Q: What does r2SCAN give for Fe2CuGe2 (space group Pmma)?
A: The absorptive part of the interband relative permittivity at 0.5 eV is 36, the absorptive part of the interband relative permittivity at 0.75 eV is 33, the absorptive part of the interband relative permittivity at 1 eV is 30, the absorptive part of the interband relative permittivity at 1.25 eV is 28, the absorptive part of the interband relative permittivity at 1.5 eV is 24 and the absorptive part of the interband relative permittivity at 2 eV is 24.

Task: estimate the r2SCAN result for Au6Ga2Sn (space group C2/m).
Answer: absorptive part of the interband relative permittivity at 0.5 eV 108, absorptive part of the interband relative permittivity at 0.75 eV 71, absorptive part of the interband relative permittivity at 1 eV 44, absorptive part of the interband relative permittivity at 1.25 eV 27, absorptive part of the interband relative permittivity at 1.5 eV 21 and absorptive part of the interband relative permittivity at 2 eV 16

Task: estimate the r2SCAN result for Ti2TaMo (space group Immm).
Answer: absorptive part of the interband relative permittivity at 0.5 eV 84, absorptive part of the interband relative permittivity at 0.75 eV 48, absorptive part of the interband relative permittivity at 1 eV 41, absorptive part of the interband relative permittivity at 1.25 eV 38, absorptive part of the interband relative permittivity at 1.5 eV 31 and absorptive part of the interband relative permittivity at 2 eV 19

Task: estimate the r2SCAN result for CuZrSnS4 (space group Imma).
Answer: absorptive part of the interband relative permittivity at 3 eV 6.7 and absorptive part of the interband relative permittivity at 5 eV 8.8

Task: estimate the r2SCAN result for Sc2BiSe (space group R-3m).
Answer: absorptive part of the interband relative permittivity at 0.5 eV 16, absorptive part of the interband relative permittivity at 0.75 eV 9.8, absorptive part of the interband relative permittivity at 1 eV 19, absorptive part of the interband relative permittivity at 1.25 eV 14, absorptive part of the interband relative permittivity at 1.5 eV 12 and absorptive part of the interband relative permittivity at 2 eV 11

Q: What does r2SCAN give for Ta5B2As (space group I4/mcm)?
A: The absorptive part of the interband relative permittivity at 0.5 eV is 58, the absorptive part of the interband relative permittivity at 0.75 eV is 51, the absorptive part of the interband relative permittivity at 1 eV is 38, the absorptive part of the interband relative permittivity at 1.25 eV is 33, the absorptive part of the interband relative permittivity at 1.5 eV is 27 and the absorptive part of the interband relative permittivity at 2 eV is 22.

Task: estimate the r2SCAN result for Sr2Ir2GaSn3 (space group Cm).
Answer: absorptive part of the interband relative permittivity at 3 eV 11 and absorptive part of the interband relative permittivity at 5 eV 6.4

Q: What does r2SCAN give for ScHf2Si2 (space group P4/mbm)?
A: The absorptive part of the interband relative permittivity at 3 eV is 14 and the absorptive part of the interband relative permittivity at 5 eV is 10.

Q: What does r2SCAN give for Sc4AuSnO (space group Cmcm)?
A: The absorptive part of the interband relative permittivity at 3 eV is 10 and the absorptive part of the interband relative permittivity at 5 eV is 6.6.

Q: What does r2SCAN give for TiVCP (space group P-6m2)?
A: The absorptive part of the interband relative permittivity at 3 eV is 14 and the absorptive part of the interband relative permittivity at 5 eV is 13.

Task: estimate the r2SCAN result for TiWIr6 (space group P-6m2).
Answer: absorptive part of the interband relative permittivity at 0.5 eV 33, absorptive part of the interband relative permittivity at 0.75 eV 33, absorptive part of the interband relative permittivity at 1 eV 28, absorptive part of the interband relative permittivity at 1.25 eV 27, absorptive part of the interband relative permittivity at 1.5 eV 32 and absorptive part of the interband relative permittivity at 2 eV 33

Q: What does r2SCAN give for Rb2KZnF6 (space group I4/m)?
A: The absorptive part of the interband relative permittivity at 0.5 eV is 0.00, the absorptive part of the interband relative permittivity at 0.75 eV is 0.00, the absorptive part of the interband relative permittivity at 1 eV is 0.19, the absorptive part of the interband relative permittivity at 1.25 eV is 1.6, the absorptive part of the interband relative permittivity at 1.5 eV is 1.2 and the absorptive part of the interband relative permittivity at 2 eV is 0.05.

Q: What does r2SCAN give for MgPt2 (space group Pnma)?
A: The absorptive part of the interband relative permittivity at 0.5 eV is 80, the absorptive part of the interband relative permittivity at 0.75 eV is 68, the absorptive part of the interband relative permittivity at 1 eV is 50, the absorptive part of the interband relative permittivity at 1.25 eV is 43, the absorptive part of the interband relative permittivity at 1.5 eV is 42 and the absorptive part of the interband relative permittivity at 2 eV is 23.

Task: estimate the r2SCAN result for Am2Ti2O5S2 (space group I4/mmm).
Answer: absorptive part of the interband relative permittivity at 0.5 eV 11, absorptive part of the interband relative permittivity at 0.75 eV 9.0, absorptive part of the interband relative permittivity at 1 eV 2.0, absorptive part of the interband relative permittivity at 1.25 eV 1.4, absorptive part of the interband relative permittivity at 1.5 eV 2.6 and absorptive part of the interband relative permittivity at 2 eV 1.3

Task: estimate the r2SCAN+rVV10 result for Sr8AsP5 (space group I-4).
Answer: absorptive part of the interband relative permittivity at 0.5 eV 23, absorptive part of the interband relative permittivity at 0.75 eV 9.8, absorptive part of the interband relative permittivity at 1 eV 7.3, absorptive part of the interband relative permittivity at 1.25 eV 2.9, absorptive part of the interband relative permittivity at 1.5 eV 0.72 and absorptive part of the interband relative permittivity at 2 eV 0.22

Q: What does r2SCAN give for pyrite-type PdN2 (space group Pa-3)?
A: The absorptive part of the interband relative permittivity at 3 eV is 18 and the absorptive part of the interband relative permittivity at 5 eV is 2.3.

Q: What does r2SCAN give for ZrNi5Zn7 (space group Imm2)?
A: The absorptive part of the interband relative permittivity at 3 eV is 13 and the absorptive part of the interband relative permittivity at 5 eV is 6.8.

Task: estimate the r2SCAN result for DyOs2Si2 (space group I4/mmm).
Answer: absorptive part of the interband relative permittivity at 3 eV 11 and absorptive part of the interband relative permittivity at 5 eV 10

Task: estimate the r2SCAN result for ScGe2 (space group Cmcm).
Answer: absorptive part of the interband relative permittivity at 3 eV 16 and absorptive part of the interband relative permittivity at 5 eV 11

Task: estimate the r2SCAN result for Ti2Rh5Ir (space group Pbam).
Answer: absorptive part of the interband relative permittivity at 3 eV 29 and absorptive part of the interband relative permittivity at 5 eV 6.7

Q: What does r2SCAN give for Ni4PdPt4 (space group I4/mmm)?
A: The absorptive part of the interband relative permittivity at 3 eV is 12 and the absorptive part of the interband relative permittivity at 5 eV is 5.1.

Q: What does r2SCAN give for Pt3As2 (space group C2/c)?
A: The absorptive part of the interband relative permittivity at 0.5 eV is 81, the absorptive part of the interband relative permittivity at 0.75 eV is 69, the absorptive part of the interband relative permittivity at 1 eV is 50, the absorptive part of the interband relative permittivity at 1.25 eV is 37, the absorptive part of the interband relative permittivity at 1.5 eV is 30 and the absorptive part of the interband relative permittivity at 2 eV is 21.

Task: estimate the r2SCAN result for LaNiAuAl5 (space group Imm2).
Answer: absorptive part of the interband relative permittivity at 0.5 eV 27, absorptive part of the interband relative permittivity at 0.75 eV 21, absorptive part of the interband relative permittivity at 1 eV 23, absorptive part of the interband relative permittivity at 1.25 eV 25, absorptive part of the interband relative permittivity at 1.5 eV 26 and absorptive part of the interband relative permittivity at 2 eV 29

Q: What does r2SCAN give for ErCu4Au (space group F-43m)?
A: The absorptive part of the interband relative permittivity at 3 eV is 12 and the absorptive part of the interband relative permittivity at 5 eV is 7.2.

Task: estimate the r2SCAN result for Pd5AgS (space group P4/mmm).
Answer: absorptive part of the interband relative permittivity at 0.5 eV 39, absorptive part of the interband relative permittivity at 0.75 eV 52, absorptive part of the interband relative permittivity at 1 eV 55, absorptive part of the interband relative permittivity at 1.25 eV 32, absorptive part of the interband relative permittivity at 1.5 eV 26 and absorptive part of the interband relative permittivity at 2 eV 16

Task: estimate the r2SCAN result for Zr2VZnN (space group P4/mmm).
Answer: absorptive part of the interband relative permittivity at 3 eV 15 and absorptive part of the interband relative permittivity at 5 eV 7.6

Task: estimate the r2SCAN result for Ta4GaC2P (space group P-6m2).
Answer: absorptive part of the interband relative permittivity at 0.5 eV 57, absorptive part of the interband relative permittivity at 0.75 eV 50, absorptive part of the interband relative permittivity at 1 eV 30, absorptive part of the interband relative permittivity at 1.25 eV 23, absorptive part of the interband relative permittivity at 1.5 eV 25 and absorptive part of the interband relative permittivity at 2 eV 18

Q: What does r2SCAN give for BaAgSi (space group P213)?
A: The absorptive part of the interband relative permittivity at 3 eV is 12 and the absorptive part of the interband relative permittivity at 5 eV is 5.1.

Task: estimate the r2SCAN result for Y6C2PSe3 (space group C2/m).
Answer: absorptive part of the interband relative permittivity at 0.5 eV 3.5, absorptive part of the interband relative permittivity at 0.75 eV 0.66, absorptive part of the interband relative permittivity at 1 eV 0.28, absorptive part of the interband relative permittivity at 1.25 eV 0.24, absorptive part of the interband relative permittivity at 1.5 eV 1.1 and absorptive part of the interband relative permittivity at 2 eV 5.5

Task: estimate the r2SCAN result for Zr2Au6In (space group C2/m).
Answer: absorptive part of the interband relative permittivity at 0.5 eV 48, absorptive part of the interband relative permittivity at 0.75 eV 40, absorptive part of the interband relative permittivity at 1 eV 32, absorptive part of the interband relative permittivity at 1.25 eV 27, absorptive part of the interband relative permittivity at 1.5 eV 28 and absorptive part of the interband relative permittivity at 2 eV 22

Q: What does r2SCAN+rVV10 give for YbZn2Sb2 (space group P-3m1)?
A: The absorptive part of the interband relative permittivity at 3 eV is 22 and the absorptive part of the interband relative permittivity at 5 eV is 10.

Task: estimate the r2SCAN result for Nb3AuC (space group Cmcm).
Answer: absorptive part of the interband relative permittivity at 0.5 eV 70, absorptive part of the interband relative permittivity at 0.75 eV 51, absorptive part of the interband relative permittivity at 1 eV 39, absorptive part of the interband relative permittivity at 1.25 eV 38, absorptive part of the interband relative permittivity at 1.5 eV 30 and absorptive part of the interband relative permittivity at 2 eV 26